Calculated properties

manganese aluminum (space group Pm-3m) by vdW-DF-cx -> density of states within about 0.2 eV of the Fermi level 1.034 states/eV per atom, mean Fermi velocity 2.637 10⁵ m/s, spin polarisation near the Fermi level -82.68 %, largest spin moment on one atom 1.805 μB [expt.: MnAl (τ, P4/mmm): ordered moment = 1.94 μB (for Mn)]
TaNbN (space group P4/nmm), +1.6% uniaxial strain along [110] by GGA-PBE -> density of states within about 0.2 eV of the Fermi level 0.524 states/eV per atom
Be3ZnO3Te (space group Pm) by rSCAN -> density of states within about 0.2 eV of the Fermi level 0.077 states/eV per atom
TaNiAl2 (space group I4/mmm), at 4.5 GPa by r²SCAN -> density of states within about 0.2 eV of the Fermi level 0.742 states/eV per atom, mean Fermi velocity 2.878 10⁵ m/s
CaCrMoO6 (space group P312), same cell size and shape as CaTiMoO6 by LAK -> density of states within about 0.2 eV of the Fermi level 0.415 states/eV per atom, spin polarisation near the Fermi level 100 %, largest spin moment on one atom 2.139 μB
AlSb, sheet by LDA -> density of states within about 0.2 eV of the Fermi level 0.448 states/eV per atom
In2PBi (space group R3m) by GGA-PBEsol -> density of states within about 0.2 eV of the Fermi level 0.163 states/eV per atom, mean Fermi velocity 3.852 10⁵ m/s
CuSnO2 (space group P4mm), at p = 2 GPa by PBE+D3(BJ) -> density of states within about 0.2 eV of the Fermi level 0.424 states/eV per atom, mean Fermi velocity 3.556 10⁵ m/s
Fe3Co2Ni (space group P-3m1) by r²SCAN -> density of states within about 0.2 eV of the Fermi level 1.137 states/eV per atom, spin polarisation near the Fermi level -75.86 %, largest spin moment on one atom 3.059 μB
Mo2Rh3 (space group P-3m1) by GGA-PBEsol -> density of states within about 0.2 eV of the Fermi level 1.334 states/eV per atom
Co2PtNi2 (space group R3m), +1.2% biaxial strain in the (11-20) plane by GGA-PBEsol -> density of states within about 0.2 eV of the Fermi level 1.241 states/eV per atom, spin polarisation near the Fermi level -72.39 %, largest spin moment on one atom 1.791 μB, energy relative to the unstrained cell 4.868 meV/atom, mean in-plane stress, positive in tension 5.418 GPa
Ta2Cl (space group C2/m) by r²SCAN -> density of states within about 0.2 eV of the Fermi level 0.653 states/eV per atom, mean Fermi velocity 4.101 10⁵ m/s